DFT results

When trigonal CdNdKCl6 in P-31c is calculated with r²SCAN+rVV10, the volume is 30.5 A^3/atom.

When monoclinic La2CaBa3Te6 in C2/m is calculated with r²SCAN+rVV10, the volume is 37.5 A^3/atom.

When orthorhombic BiCa3P in Pmmn is calculated with r²SCAN+rVV10, the volume is 29.2 A^3/atom.

We ran DFT (r2SCAN) on monoclinic Al3Mo4Nb2C3 in C2/c and found that its volume is 13.6 A^3/atom.

When rhombohedral Mo2NbTe4Se2 in R3m is calculated with r²SCAN+rVV10, the volume is 24.5 A^3/atom.

When monoclinic Cu4Mg7Ca3 in C2/m is calculated with DFT (r2SCAN), the volume is 21.9 A^3/atom.

When monoclinic Pt7Ni5 in C2 is calculated with DFT (r2SCAN), the volume is 13.6 A^3/atom.

We ran DFT (r2SCAN) on tetragonal PaKRb2F8 in I-4m2 and found that its volume is 18.7 A^3/atom.